Calculated properties

- low-density amorphous structure of InGaZnO4 at 5.53 grams per cubic centimetre, O atom (bonded to 1 Ga and 2 Zn at 1.83 to 1.96 Å), non-defective cell, melt-quench realization 2: r2SCAN (remark: such values missed their lab check; a learned potential made the glass) nuclear quadrupole coupling constant C_Q of ¹⁷O 3.04 MHz, quadrupolar asymmetry parameter η_Q 0.43